## zinc blende AlP (#216), lattice parameters and atomic positions from r2SCAN+rVV10
r2SCAN meta-GGA results
high-frequency dielectric constant: 7.32
experimental value: electronic permittivity = 7.5 (300 K)